Simulation summary

Crystal	Method	Smallest bond length between O of the adsorbate and Al of the surface [Å]	d_C–H of the adsorbed species [Å]	d_C–O of the adsorbed species [Å]
CH3O* on Al-terminated D0₂₃ (tI16) ZrAl3(110)	rev-vdW-DF2	1.91	1.10	1.45